First-principles data

Fe6GaIn (space group P4/mmm, #123) | HSE06 (remark: doubtful: it relaxed to a cell whose proportions differ from the given one's by over 8%) | formation energy -0.02 eV atom⁻¹
Co4CuIn3 (space group P4/mmm, #123) | r²SCAN+rVV10 | formation energy 0.22 eV atom⁻¹
LaPt3 (space group Pm-3m, #221) | RPA@r²SCAN | formation energy -0.82 eV atom⁻¹
Pt2PbSi2 (space group P63/mmc, #194) | LDA | formation energy -0.47 eV atom⁻¹
Sc2AuTl (space group P4/mmm, #123) | r²SCAN+SOC | formation energy -0.66 eV atom⁻¹
W2AuSe4 (space group Fd-3m, #227) | PBEsol | formation energy 0.10 eV atom⁻¹
Hf3Zr3PdSb2 (space group P-62m, #189) | HSE06 (remark: doubtful: it includes the strain energy of another functional's geometry) | formation energy -0.72 eV atom⁻¹
Ag2Sb2MnSe6 (space group C2), C2 order with 44% unlike pairs | r²SCAN+rVV10 (remark: doubtful: it includes the strain energy of another functional's geometry) | formation energy -0.33 eV atom⁻¹
Ag2ZnAlTe4 (space group Aem2, #39) | PBEsol | formation energy -0.20 eV atom⁻¹
KH2PO3Te (space group Cm) | r2SCAN | formation energy -1.50 eV atom⁻¹
La3Au2Sn4 (space group C2/m, #12) | r2SCAN | formation energy -0.86 eV atom⁻¹
WMo3S2Se4Te2 (space group P3m1, #156) | GAM (remark: doubtful: it includes the strain energy of another functional's geometry) | formation energy -0.15 eV atom⁻¹
Nb2WReS8 (space group Pmm2, #25) | LDA (remark: doubtful: it includes the strain energy of another functional's geometry) | formation energy -0.97 eV atom⁻¹
Rb2ScRuO6 (space group Fm-3m, #225) | MS0 | formation energy -1.82 eV atom⁻¹
W2AlInSe8 (space group Cm, #8) | PBEsol | formation energy -0.37 eV atom⁻¹
BaCa2Zn2Ga2 (space group R-3m, #166) | r2SCAN | formation energy -0.41 eV atom⁻¹